DFT results

* ordered KSbS₀.₅TeSe₀.₅ in P1: PET-OMAD-S (machine-learned potential) enthalpy of formation -0.57 eV/atom